Computed values

Task: estimate the B2GP-PLYP-D3(BJ)//ωB97X-D3(BJ) result for the gas-phase dissociative ionization e⁻ + IrCp(C2Me2) → Ir(C2Me2)⁺ + Cp + 2 e⁻ (C2Me2: 2-butyne) (remark: not checked against measurements; a ground state's spin is unsure).
Answer: thermochemical threshold energy at 0 K 11.82 eV

Q: What does ωB97M-V/SMD//B3LYP-D4 give for the splitting of the Si–Cl bond in SiH(SiH3)2–Cl (a cluster mimicking Si after halogen-based etching) on reaction with HF under aqueous conditions (associative attack at 1 molar etchant, with 3 more water molecules included explicitly) (remark: this method missed its lab check)?
A: The electronic energy of the reactant complex relative to the separated reactants is -22.7 kJ/mol, the electronic energy of the first transition state relative to the separated reactants (Si-F forms and 2 H transfers) is -15.6 kJ/mol, the electronic energy of the intermediate relative to the separated reactants (adduct) is -56.2 kJ/mol, the electronic energy of the second transition state relative to the separated reactants (Si-Cl breaks and H transfer) is -52.7 kJ/mol and the electronic energy of the product complex relative to the separated reactants is -64.7 kJ/mol.

Task: estimate the r²SCAN result for a free-standing 1.1 nm thick (100) film of Mo in Im-3m (7 atomic layers, with 10.1 H atoms/nm² adsorbed in an ordered layer on the top face, 300 K, current along [001]) (remark: not checked against measurements; for the clean film: magnetic here, unlike the bulk, perhaps spuriously; for the clean film: functionals differ widely on its moments).
Answer: ratio to the clean film's ballistic conductance (along the same crystal direction) 1.03

Task: estimate the r²SCAN + a Boltzmann size-effect model result for trigonal ditantalum nitride (Ta2N) in P-3m1 (single-crystalline, (0001) top surface, in-plane current with I ⟂ [11-20], specularity parameter p = 0 at all surfaces) (remark: not checked against measurements; its bulk resistivity comes from a calculation that missed its lab check).
Answer: thin-film resistivity at 295 K (5 nm thick) 36.0 μΩ cm, thin-film resistivity at 295 K (10 nm thick) 29.1 μΩ cm and thin-film resistivity at 295 K (20 nm thick) 25.5 μΩ cm

Task: estimate the PBEsol result for RbCu4Se3 in P4/mmm (r2SCAN structure).
Answer: ballistic conductance per area (across the (001) plane) 0.0804 ×10¹⁵ S/m², ballistic conductance per area (across the (100) plane) 0.280 ×10¹⁵ S/m², ballistic conductance per area (across the (110) plane) 0.263 ×10¹⁵ S/m², ballistic conductance per area (across the (101) plane) 0.264 ×10¹⁵ S/m² and ballistic conductance per area (across the (111) plane) 0.256 ×10¹⁵ S/m²

Task: estimate the r²SCAN+rVV10 result for the reaction Sn(acac)3* + F* + Sn(acac)2(g) → Sn(acac)4* + SnF(acac)(g) at a top Sn atom (originally bonded to 6 F) on (001) SnF4 (A = 1.65 nm² per surface cell) (remark: not checked against measurements; a state is an ion pair, not a neutral adsorbed molecule; a state may be metastable; crowded by its periodic images).
Answer: reaction energy of the ligand's uptake 0.04 eV

Q: What does B3LYP-D4/C-PCM give for the aqueous cleavage of the Sn-O bond of Sn(OH)3-OGa(OH)2(H2O) (a cluster model of an oxide of In, Ga, Zn or Sn, such as IGZO or ITO) by water (hydrolysis in pure H₂O, 3 explicit waters in addition to the reactants) (remark: this method missed its lab check; the metal has fewer neighbors than in many solids, so may react far more easily than its film; the metal may hold too few waters; ωB97M-V's barriers on metals are below measured ones; forms with a further bridge, which can be much lower, were left out)?
A: The Gibbs energy rise at 25 °C (between the two points that set ωB97M-V's barrier) is 38.3 kJ/mol.

Task: estimate the LDA result for barium-doped Hf0.5Zr0.5O2 in the polar Pca2_1 phase, Ba on 3.12% of cation sites with compensating V_O on 1.56% of O sites ((001) film, -3% biaxial strain, one Zr16Hf15BaO63 SQS) (remark: not checked against measurements).
Answer: lattice constant a 5.061 Å, lattice constant b 4.849 Å and lattice constant c 5.152 Å

Q: What does RPBE on rescaled rev-vdW-DF2 geometries give for C diffusion into the W(110) surface (carbon at 1.8 atoms per nm², moving from its lowest energy minimum at depths up to 2.15 Å to its lowest at depths of 2.15 to 4.3 Å)?
A: The overall barrier (without zero-point energy) is 2.46 eV.

Q: What does PBEsol ΔSCF on r²SCAN+rVV10 geometries give for an O atom (bonded to C and Si; one of 2 alike) of intact adsorbed Si(OEt)4 on hydroxylated monoclinic HfO2(-111), with 2.3 terminal OH and 2.3 bridging OH per nm² (coverage 0.76 per nm²) (remark: its lab check passed, but had no case like this)?
A: The core-level O 1s binding energy (from the vacuum level of the adsorbate-free surface, calibrated to one measured line) is 536.47 eV and the core-level O 1s binding-energy shift (relative to the substrate's own line) is 1.12 eV.

Q: What does r²SCAN ΔSCF on r²SCAN+rVV10 geometries give for a C atom (in C6H18N3Sn; bonded to 3 H and N; one of 6 alike) of reacted Sn(NMe2)4 (split into C6H18N3Sn (on Ru) and C2H7N (with H from the slab, with no bond to the surface)) on Ru(0001), with a full layer of H in fcc hollows (coverage 0.99 per nm²) (remark: its lab check passed, but had no case like this; other products may be lower; the hole is probably overscreened in this small cell; a charge-transfer final state, so the main line may lie higher)?
A: The core-level C 1s binding energy (from the Fermi level, calibrated to one measured line) is 285.37 eV.

Q: What does r²SCAN on r²SCAN+rVV10 geometries give for the reaction Si-O + H2O → Si-OH + H-O of one molecule with one Si-O bond in densified vitreous SiO2 (one site chosen for a low-lying TS, d(Si–O) = 1.65 Å, ∠Si–O–Si = 123°, 4 O on the attacked Si, 2 Si on the leaving O) (remark: not checked against measurements; the glass is a bond-switching model)?
A: The energy of the molecule beside the bond before it reacts (relative to the free gas and the empty glass) is -0.28 eV.